Computed values

r²SCAN gives AsGaN2V4 (P-6m2, No. 187) an interband ε2 (0.5 eV) of 56, an interband ε2 (0.75 eV) of 59, an interband ε2 (1 eV) of 48, an interband ε2 (1.25 eV) of 36, an interband ε2 (1.5 eV) of 28 and an interband ε2 (2 eV) of 20. r²SCAN gives Au6Pd12Sb (R-3, No. 148) a nearest neighbours (Pd–Au) of 2.80 Å, a nearest neighbours (Pd–Pd) of 2.80 Å and a nearest neighbours (Pd–Sb) of 2.80 Å. r²SCAN predicts that Ni6Zn2C (Fm-3m) has a calculated band gap of 0.00 eV. r²SCAN+rVV10 gives AsBaClSr (R3m, No. 160) a calculated least direct gap of 1.49 eV.